According to DFT (r2SCAN), K5SiN3 (P-1) (remark: the magnetic order is undecided) has a magnetic moment of 0.0 Bohr magnetons per atom.